| Crystal | Method | Remark | Log10 of the backward rate constant in s⁻¹ (300 °C, per site at unit coverages) |
|---|---|---|---|
| reaction TiF4* + SiH3* → TiF3* + SiH3F* on Si-terminated C49-TiSi2(021) (axes a < c < b) | harmonic transition-state theory on RPBE//rev-vdW-DF2 | the surface itself rearranges; only an estimate, as no saddle converged; further bonds break past the saddle | 9.9 |
| the reaction SiBrCH3* → CH3* + SiBr* on Mo(110) | harmonic transition-state theory on optB88-vdW//rev-vdW-DF2 | the same calculation in rev-vdW-DF2 missed its lab check on barriers; a reactant or product has no intact minimum | 3.0 |